Calculated properties

Task: estimate the r2SCAN result for Hf1 Ti1 W4 [#216].
Answer: shear modulus 99 GPa and Young's modulus 259 GPa

Q: What does r2SCAN give for Al1 Cd2 Cu1 Se4 [#82]?
A: The shear modulus is 22 GPa and the Young's modulus is 58 GPa.

Task: estimate the r2SCAN result for In1 Mg1 Sc3 [#63].
Answer: shear modulus 35 GPa and Young's modulus 88 GPa

Q: What does r2SCAN+rVV10 give for Li4Ba3Bi4 [Immm]?
A: The shear modulus is 24 GPa and the Young's modulus is 57 GPa.

Task: estimate the r2SCAN+rVV10 result for InSe [P63mc].
Answer: shear modulus 15 GPa and Young's modulus 39 GPa

Q: What does r2SCAN give for Ga4 O9 V2 [#12]?
A: The shear modulus is 58 GPa and the Young's modulus is 157 GPa.

Task: estimate the r2SCAN+U result for NiCO3 [R-3c].
Answer: shear modulus 77 GPa and Young's modulus 197 GPa

Q: What does r2SCAN+U give for Hg2Mn3O8 [C2/m]?
A: The shear modulus is 38 GPa and the Young's modulus is 104 GPa.

Task: estimate the r2SCAN+rVV10 result for La2 Sb4 Zn1 [#115].
Answer: shear modulus 33 GPa and Young's modulus 84 GPa

Q: What does r2SCAN give for Zr3CoSi3 [C2/m]?
A: The shear modulus is 103 GPa and the Young's modulus is 253 GPa.

Q: What does PBEsol give for Ge3 Si3 V10 [#42]?
A: The shear modulus is 123 GPa and the Young's modulus is 305 GPa.

Task: estimate the r2SCAN result for Fe1 Ir7 [#225].
Answer: shear modulus 210 GPa and Young's modulus 525 GPa

Q: What does r2SCAN give for Au3 Bi1 Sr2 [#59]?
A: The shear modulus is 18 GPa and the Young's modulus is 49 GPa.

Q: What does r2SCAN give for F6 La1 Na1 Sr1 [#143]?
A: The shear modulus is 37 GPa and the Young's modulus is 95 GPa.

Task: estimate the r2SCAN+rVV10 result for SrHf4N6 [Cmcm].
Answer: shear modulus 121 GPa and Young's modulus 301 GPa

Task: estimate the r2SCAN+U result for Li4V3OF11 [P1].
Answer: shear modulus 36 GPa and Young's modulus 91 GPa

Task: estimate the r2SCAN result for Mn3Ga2Al2 [C2/m].
Answer: shear modulus 71 GPa and Young's modulus 172 GPa

Q: What does r2SCAN+rVV10 give for K2 Te3 Zr1 [#14]?
A: The shear modulus is 7 GPa and the Young's modulus is 18 GPa.

Q: What does r2SCAN+U give for Al1 O3 V1 [#148]?
A: The shear modulus is 115 GPa and the Young's modulus is 297 GPa.

Q: What does r2SCAN+rVV10 give for Bi1 O6 V1 Zn2 [#62]?
A: The shear modulus is 39 GPa and the Young's modulus is 104 GPa.

Task: estimate the r2SCAN+rVV10 result for Co2 Sb1 Te2 [#194].
Answer: shear modulus 34 GPa and Young's modulus 86 GPa

Task: estimate the r2SCAN+U result for Mg1 Nd2 Ni1 O6 [#148].
Answer: shear modulus 91 GPa and Young's modulus 232 GPa

Q: What does r2SCAN+rVV10 give for Sn4SeS3 [P-1]?
A: The shear modulus is 21 GPa and the Young's modulus is 52 GPa.

Task: estimate the r2SCAN+U result for Cr2 O6 U1 [#162].
Answer: shear modulus 88 GPa and Young's modulus 234 GPa

Q: What does r2SCAN give for Al4 O7 Ra1 [#62]?
A: The shear modulus is 40 GPa and the Young's modulus is 97 GPa.

Q: What does r2SCAN give for Au3 Ba1 Cd2 [#63]?
A: The shear modulus is 15 GPa and the Young's modulus is 42 GPa.

Q: What does r2SCAN give for B4 Ir1 Nd2 Ru3 [#115]?
A: The shear modulus is 70 GPa and the Young's modulus is 177 GPa.

Q: What does r2SCAN give for Er2Mg2Ru [I4/mmm]?
A: The shear modulus is 34 GPa and the Young's modulus is 85 GPa.

Q: What does r2SCAN+rVV10 give for CdMnAl4S8 [P-4]?
A: The shear modulus is 24 GPa and the Young's modulus is 61 GPa.

Task: estimate the r2SCAN result for Mg1 Pd2 Sb1 [#225].
Answer: shear modulus 31 GPa and Young's modulus 85 GPa

Task: estimate the r2SCAN+rVV10 result for Ga1 Rh1 Ta1 [#189].
Answer: shear modulus 98 GPa and Young's modulus 258 GPa

Q: What does r2SCAN give for Ga2 Ge1 O5 [#58]?
A: The shear modulus is 63 GPa and the Young's modulus is 163 GPa.